Simulation summary

Compound	System	Functional	Remark	Result
4H-carborundum	Cl_C-As_Si pair, 4H polytype, charge +1, spin 1/2, on the hexagonal site of C and the hexagonal site of Si, about Cs symmetry, nucleus: Si with 3 C at 1.83 Å and 1 Cl at 2.45 Å, with the most spin	HSE06	the isotropic part lacks core polarization	²⁹Si principal hyperfine coupling constant (smallest in magnitude) -55.5 MHz; ²⁹Si A-tensor principal component of second-largest magnitude -55.6 MHz; largest-magnitude principal value of the ²⁹Si hyperfine tensor -185 MHz
a-InZnO (In:Zn = 1:5)	In atom (bonded to 5 O; 2.70 Å from the defect) at interstitial H (charge -1; as a hydroxyl; nearest metals Zn at 2.5 Å, Zn at 2.6 Å, Zn at 2.6 Å, Zn at 2.7 Å and In at 2.7 Å)	r²SCAN	not checked against measurements; a learned potential made the glass; it may ionize in a larger cell; metals trap two of the electrons, and in HSE06 such forms are almost never as stable as charge +1; includes a lasting rearrangement of the glass; without the cell's charged background, about 0.2 eV higher per unit of positive charge; with the core hole its sign may differ	initial-state ΔBE(In 1s) vs. the In mean in the defect-free film 0.47 eV; initial-state In 1s core-level shift (CLS) from the same atom's binding energy in the pristine structure 0.08 eV
hydrogen interstitial (H_i) in amorphous In-Zn oxide with In:Zn = 2:1	S2 (168-atom structural model)	HSE06 (relaxed in HSE06) + transition-state theory with r²SCAN prefactors	a learned potential made the glass; the activation energy is too high, to judge by measurements	log10 of the diffusion pre-exponential factor D0 in cm²/s, charge state +1, 100 to 400 °C -0.5
amorphous multicomponent oxide with In, Ga and Zn cations in a mole ratio of 2:1:2	Zn atom (neighbours O at 1.90, 1.94 and 2.06 Å; H at 1.60 Å; nearest metal Ga at 2.93 Å; 1.6 Å from the defect) at interstitial H (charge -1; as H on metal; nearest metals Zn at 1.6 Å, Ga at 1.8 Å, In at 2.8 Å, In at 3.1 Å and In at 3.3 Å)	HSE06 ΔSCF on r²SCAN geometries	not checked against measurements; a learned potential made the glass; usually not the lowest form at this charge; without the cell's charged background, about 0.2 eV higher per unit of positive charge	core-electron binding energy shift ΔCEBE of Zn 2p from the Zn mean in the defect-free film -0.14 eV